Computed values

compound; case; functional; remark; reaction energy of re-inserting the least stable molecule into the layer [eV]
methylated amorphous SiO₂ as a model for SiOCH, with 2.8 Si–CH₃ nm⁻² and 1.4 OH nm⁻²; full inhibitor layer of aniline (bound by aniline → C6H6N* + H*, opening a bond of the surface), 1.45 nm² periodic slab, molecular surface concentration 4.1 nm⁻²; HSE06-D3(BJ)//r²SCAN+rVV10; "r2SCAN+rVV10 missed its lab check on layers' densities and losses; one patch of a glass that a learned potential made; sensitive to the site; the layer with a gap isn't in its best packing; the slab may have a lower form; this layer may not form"; -0.55
OH-terminated wz-CoO(0001), 5.7 bridge-bonded OH per nm², a model for cobalt's native oxide; full inhibitor layer of pyridine (bound by pyridine → pyridine*), 1.40 nm² periodic slab, molecular surface concentration 2.8 nm⁻²; optB88-vdW//r²SCAN+rVV10; "r2SCAN+rVV10 missed its lab check on layers' densities and losses; the layer with a gap isn't in its best packing; this layer may not form; this method nearly closes the oxide's gap"; -1.68